orthorhombic TiSi2 in Fddd, randomly distributed Sb_Si substitutional defects, 2.9 per 100 lattice sites, or 4% of the Si sites
functional: DFT-PBEsol
theoretical density: 4.40 g/cc
(V − V_perfect)/V_perfect at equal number of lattice sites (uncertainty ≥ 0.5 pp): 2.2 %

reaction Rh(cod)(Cp)* → Rh(cyclo[CCH2CH2CHCHCH2CH2CH])(Cp)* + H* on Rh(211) precovered with 1.1 (Cp) per nm², 1.78 nm² cell, cod: 1,5-cyclooctadiene
functional: RPBE//rev-vdW-DF2
remark: an adsorbate's ring lies on the surface, and has nearly left its metal; the reactant is unbound in this method, so this means little
intrinsic activation energy of the surface step, from the adsorbed reactant: 0.98 eV

one Ne atom on free-standing monolayer 1H-MoS2 with two S vacancies, one in each face and as close as they can be
functional: RPBE-D3(0) on r2SCAN+rVV10 geometries
remark: r2SCAN+rVV10 missed its lab check on the few such cases measured; bonds of the sheet break open; partly strain, at r2SCAN+rVV10's lattice constant
ΔE (free gas → permeation TS): 6.87 eV

amorphous InGaZnO_x (In/Ga/Zn molar ratio 5/1/3), O atom (bonded to 1 Ga and 2 Zn; 2.87 Å from the defect) at interstitial H (charge -1; as a hydroxyl; nearest metals Zn at 2.5 Å, Zn at 2.8 Å, In at 2.8 Å, In at 2.8 Å and Zn at 2.8 Å)
functional: DFT-r2SCAN
remark: such values missed their lab check; a learned potential made the glass; it may ionize in a larger cell; metals trap two of the electrons, and in HSE06 such forms are almost never as stable as charge +1; includes a lasting rearrangement of the glass
¹⁷O NMR quadrupolar coupling parameter C_Q: 4.73 MHz
electric field gradient asymmetry parameter: 0.23